Calculated properties

Formula, Space group, System, Theory, Calculated band gap [eV], observed
In2Cu2Sn3, "I4/mmm, No. 139", -, HSE, 0.00, -
stannic sulfide, "P4_2/nmc, No. 137", -, r2SCAN+D3(BJ), 1.40, SnS2 (P-3m1): band gap 2.1 eV (n-type)
CaB2Se4, "I4/m, No. 87", in the unit cell of CaB2S4, HSE, 2.43, -
HfTaCN, "P3m1, No. 156", in the unit cell of HfMoCN, OFR2, 0.00, -